Calculated properties

K2Zn6O7 (P42/mnm), -0.8% biaxial strain in the (001) plane; DFT-PBEsol (remark: doubtful); hole effective mass (harmonic mean over directions) 1.099 m_e
ordered PbTe0.5S0.5 (No. 69), at 4 GPa; DFT-PBEsol; volume 25.4 Å³/atom
beta-silicon nitride; DFT-HSE06; calculated band gap 5.78 eV [lab value: Si3N4 (amorphous): band gap 5.0 eV (approximate value)]
zirconium diselenide, two-dimensional crystal, on the lattice of VSe2; PBE+rVV10L; calculated band gap 0.00 eV
sodium manganese dioxide (No. 2), -0.5% uniaxial strain along [001]; vdW-DF; net magnetization 0.00 μB/atom
CoGePt3Si3 (No. 6); WC; N(E) within ~0.2 eV of E_F 0.290 states/eV per atom
N4NbTa2Ti (No. 10), at 3 GPa; DFT-PBEsol; volume 10.1 Å³/atom
ordered BaHf0.5Zr0.5O3 (No. 123); SevenNet-0 (machine-learned potential); volume 15.1 Å³/atom
H6Li2O10SSe (No. 1), +1.6% biaxial strain in the (010) plane, other dimensions held; HSEsol; calculated band gap 6.02 eV
C2CdMnO6 (No. 148); PBE+U; length of lattice vector a 4.926 Å; length of lattice vector c 16.24 Å
hexagonal diamond silicon (No. 194); DFT-PBEsol; calculated direct band gap 0.966 eV [lab value: Si (diamond, Fd-3m): smallest direct gap 3.3 eV (300 K)]
ordered Sn0.625Si0.375 (No. 156), +1.5% biaxial strain in the (0001) plane; DFT-PBEsol; N(E) within ~0.2 eV of E_F 0.142 states/eV per atom; strain energy 3.506 meV atom⁻¹; average in-plane stress (tensile positive) 1.404 GPa
ordered Sn0.5Si0.5O2 (No. 65), +3.6% shear strain between [100] and [001]; DFT-PBEsol; strain energy 8.216 meV atom⁻¹; tangential stress 7.310 GPa
CuH12N2O6Sn (No. 2), -3% biaxial strain in the (100) plane; MS2; electron band mass 3.52 m_e
O8Ru2TiW (No. 10), +1.5% uniaxial strain along [001]; DFT-r2SCAN; N(E) within ~0.4 eV of E_F 0.510 states/eV per atom; strain energy 0.801 meV atom⁻¹; applied uniaxial stress (σ > 0 for tension) 1.974 GPa
ordered Ga0.75Al0.25As (No. 115), +2% biaxial strain in the (001) plane, other dimensions held; PBE0+D4; calculated direct band gap 1.778 eV [lab value: Ga0.75Al0.25As (alloy, F-43m): band gap 1.81 eV (film, 300 K, direct, reflectivity)]